Simulation summary

r2SCAN+rVV10//rev-vdW-DF2 run on AlCl3 on Al/Ni-terminated NiAl(110) with 8.5 preadsorbed CO per nm², in-plane cell area 0.94 nm² (remark: a rough estimate, and no saddle; the path's top lies elsewhere) finished: energy for the molecule to squeeze through the adlayer, with the gas-phase molecule as zero = 0.27 eV